Simulation summary

compound  space group  system  functional  remark  result  expt.
BiLi<sub>6</sub>Sb  P4/mmm, No. 123  -  PBEsol  -  directionally averaged lattice thermal conductivity κ<sub>L</sub> at 300 K 2.106 W/(m·K); lattice thermal conductivity κ<sub>⊥</sub> (normal to c) at 300 K 2.079 W/(m·K); c-axis κ<sub>lat</sub> at 300 K 2.159 W/(m·K); average κ<sub>L</sub> at 300 K (isotopically pure) 2.119 W/(m·K)  -
Al4SeS5  Cm  -  r2SCAN+D3(BJ)  -  formation energy -1.3 eV atom⁻¹  -
Ni2In-type strontium difluoride  P6<sub>3</sub>/mmc, No. 194  -  LDA  -  formation energy -4.0 eV atom⁻¹  SrF2 (Fm-3m): formation enthalpy = -4.198 eV/atom (298 K)
Co<sub>2</sub>MnSn<sub>3</sub>  Cmmm, No. 65  -  HSEsol  doubtful: it relaxed to a cell whose proportions differ from the given one's by over 8%; without LO-TO splitting  highest-frequency Γ mode without LO–TO splitting 268 cm^-1  -
Al<sub>3</sub>As<sub>5</sub>Ga<sub>2</sub>  Imm2, No. 44  -  PBEsol  -  formation energy -0.4 eV atom⁻¹  -
Cs3Na3As2  R-3m  -  PBEsol  doubtful: the gap is so narrow that the bands may be inverted  electron effective mass m* 0.13 m0  -
Au<sub>2</sub>Pd<sub>3</sub>Sr  Cmmm, No. 65  -  HSE06  -  atomic volume 20 A^3/atom  -
Ge<sub>3</sub>MoPd<sub>3</sub>Ti<sub>2</sub>  Amm2, No. 38  -  PBEsol  doubtful  EPC constant λ 0.622; electron mean free path at 300 K 1.155 nm  -
BaCdGa  P63/mmc  -  HSE06  -  theoretical E<sub>gap</sub> 0.0 eV  -
tetragonal AISe  -  biaxially strained by +1.5% in the (110) plane  HSE06  -  softest optical mode frequency at q = 0 (negative if unstable) 32.28 cm^-1  -
FH<sub>5</sub>Li<sub>6</sub>  C2/m, No. 12  -  LDA  -  atomic volume 8 A^3/atom  -
Cd<sub>2</sub>Mg<sub>5</sub>Te<sub>7</sub>  R3m, No. 160  -  PBEsol  -  electron effective mass m* 0.13 m0  -